1. CH3O on EtCp-precovered Mo(110) (2.3 EtCp/nm²), surface cell area 1.75 nm²: optB88-vdW//rev-vdW-DF2 (remark: the same calculation in rev-vdW-DF2 missed its lab check on clean surfaces) formation energy (against CH4(g), H2O(g) and H2(g)) -0.21 eV
2. an interstitial O2 molecule in amorphous In-Ga-Zn oxide (In:Ga:Zn = 2:1:2), mean over sites beside voids, Fermi level at the conduction band minimum, against O2 gas: r2SCAN (remark: a learned potential made the glass; not checked against measurements, and a related check on crystals missed; without dispersion) formation energy (charge -2) 0.17 eV
3. Ir(100) with adsorbed CH3CH2CH2C: rev-vdW-DF2 (remark: this method missed its lab check) formation energy (against CH4(g) and H2(g)) 1.70 eV
4. RhOCp adsorbed on Rh(100): rev-vdW-DF2 (remark: this method missed its lab check; a bond is so stretched that an adsorbate may be little more than its pieces) formation energy (against Rh(s), CH4(g), H2O(g) and H2(g)) 4.60 eV